{"formula": "Cu2CaSi", "sg": "P63/mmc, hexagonal", "case": "spin-orbit: if heavy", "xc": "r2SCAN meta-GGA", "phonon-limited resistivity at 300 K along the best direction in r2SCAN, with any correction for spin-orbit coupling [μΩ cm]": 9.21, "ratio of the highest to the lowest resistivity by direction in r2SCAN, with any correction for spin-orbit coupling": 4.21, "phonon-limited resistivity at 77 K by Ziman's formula in r2SCAN, with any correction for spin-orbit coupling [μΩ cm]": 2.01, "rise of the phonon-limited resistivity with temperature at 300 K in r2SCAN, with any correction for spin-orbit coupling [% per K]": 0.363, "Drude lifetime of the electrons at 300 K in r2SCAN, with any correction for spin-orbit coupling [fs]": 13.2, "plasma energy in r2SCAN, with any correction for spin-orbit coupling [eV]": 5.48}
{"formula": "MoC", "sg": "I41md, tetragonal", "case": "spin-orbit: if heavy", "xc": "r2SCAN meta-GGA", "phonon-limited resistivity at 300 K along the best direction in r2SCAN, with any correction for spin-orbit coupling [μΩ cm]": 18.81, "ratio of the highest to the lowest resistivity by direction in r2SCAN, with any correction for spin-orbit coupling": 2.37, "phonon-limited resistivity at 77 K by Ziman's formula in r2SCAN, with any correction for spin-orbit coupling [μΩ cm]": 0.98, "rise of the phonon-limited resistivity with temperature at 300 K in r2SCAN, with any correction for spin-orbit coupling [% per K]": 0.525, "Drude lifetime of the electrons at 300 K in r2SCAN, with any correction for spin-orbit coupling [fs]": 45.8, "plasma energy in r2SCAN, with any correction for spin-orbit coupling [eV]": 2.14}
{"formula": "TiAlGe", "sg": "Cmcm", "case": "spin-orbit: if heavy", "xc": "r2SCAN meta-GGA", "phonon-limited resistivity at 300 K along the best direction in r2SCAN, with any correction for spin-orbit coupling [μΩ cm]": 11.44, "ratio of the highest to the lowest resistivity by direction in r2SCAN, with any correction for spin-orbit coupling": 2.66, "phonon-limited resistivity at 77 K by Ziman's formula in r2SCAN, with any correction for spin-orbit coupling [μΩ cm]": 1.85, "rise of the phonon-limited resistivity with temperature at 300 K in r2SCAN, with any correction for spin-orbit coupling [% per K]": 0.391, "Drude lifetime of the electrons at 300 K in r2SCAN, with any correction for spin-orbit coupling [fs]": 14.6, "plasma energy in r2SCAN, with any correction for spin-orbit coupling [eV]": 4.33}
{"formula": "MoTiN2", "sg": "Pmmn, orthorhombic", "case": "spin-orbit: if heavy", "xc": "r2SCAN meta-GGA", "phonon-limited resistivity at 300 K along the best direction in r2SCAN, with any correction for spin-orbit coupling [μΩ cm]": 22.37, "ratio of the highest to the lowest resistivity by direction in r2SCAN, with any correction for spin-orbit coupling": 1.33, "phonon-limited resistivity at 77 K by Ziman's formula in r2SCAN, with any correction for spin-orbit coupling [μΩ cm]": 1.55, "rise of the phonon-limited resistivity with temperature at 300 K in r2SCAN, with any correction for spin-orbit coupling [% per K]": 0.475, "Drude lifetime of the electrons at 300 K in r2SCAN, with any correction for spin-orbit coupling [fs]": 34.8, "plasma energy in r2SCAN, with any correction for spin-orbit coupling [eV]": 2.30}
{"formula": "Be7CuLi", "sg": "I41md, tetragonal", "case": "spin-orbit: if heavy", "xc": "r2SCAN meta-GGA", "phonon-limited resistivity at 300 K along the best direction in r2SCAN, with any correction for spin-orbit coupling [μΩ cm]": 9.02, "ratio of the highest to the lowest resistivity by direction in r2SCAN, with any correction for spin-orbit coupling": 1.15, "phonon-limited resistivity at 77 K by Ziman's formula in r2SCAN, with any correction for spin-orbit coupling [μΩ cm]": 0.34, "rise of the phonon-limited resistivity with temperature at 300 K [% per K]": 0.522, "Drude lifetime of the electrons at 300 K in r2SCAN, with any correction for spin-orbit coupling [fs]": 20.8, "plasma energy in r2SCAN, with any correction for spin-orbit coupling [eV]": 5.00}
{"formula": "Ni2CoSi6", "sg": "P-3m1, trigonal", "case": "spin-orbit: if heavy", "xc": "r2SCAN meta-GGA", "phonon-limited resistivity at 300 K along the best direction in r2SCAN, with any correction for spin-orbit coupling [μΩ cm]": 6.15, "ratio of the highest to the lowest resistivity by direction in r2SCAN, with any correction for spin-orbit coupling": 1.16, "phonon-limited resistivity at 77 K by Ziman's formula in r2SCAN, with any correction for spin-orbit coupling [μΩ cm]": 0.54, "rise of the phonon-limited resistivity with temperature at 300 K in r2SCAN, with any correction for spin-orbit coupling [% per K]": 0.427, "Drude lifetime of the electrons at 300 K in r2SCAN, with any correction for spin-orbit coupling [fs]": 29.1, "plasma energy in r2SCAN, with any correction for spin-orbit coupling [eV]": 5.11}
{"formula": "Y3C2", "sg": "P-3m1", "case": "spin-orbit: if heavy", "xc": "r2SCAN meta-GGA", "phonon-limited resistivity at 300 K along the best direction in r2SCAN, with any correction for spin-orbit coupling [μΩ cm]": 29.18, "ratio of the highest to the lowest resistivity by direction in r2SCAN, with any correction for spin-orbit coupling": 10.15, "phonon-limited resistivity at 77 K by Ziman's formula in r2SCAN, with any correction for spin-orbit coupling [μΩ cm]": 4.68, "rise of the phonon-limited resistivity with temperature at 300 K in r2SCAN, with any correction for spin-orbit coupling [% per K]": 0.408, "Drude lifetime of the electrons at 300 K in r2SCAN, with any correction for spin-orbit coupling [fs]": 28.4, "plasma energy in r2SCAN [eV]": 2.03}
{"formula": "Sc3Se4", "sg": "C2/m, monoclinic", "case": "spin-orbit: if heavy", "xc": "r2SCAN meta-GGA", "phonon-limited resistivity at 300 K along the best direction in r2SCAN, with any correction for spin-orbit coupling [μΩ cm]": 32.04, "ratio of the highest to the lowest resistivity by direction in r2SCAN, with any correction for spin-orbit coupling": 1.48, "phonon-limited resistivity at 77 K by Ziman's formula [μΩ cm]": 5.08, "rise of the phonon-limited resistivity with temperature at 300 K in r2SCAN, with any correction for spin-orbit coupling [% per K]": 0.371, "Drude lifetime of the electrons at 300 K in r2SCAN, with any correction for spin-orbit coupling [fs]": 13.9, "plasma energy in r2SCAN, with any correction for spin-orbit coupling [eV]": 3.07}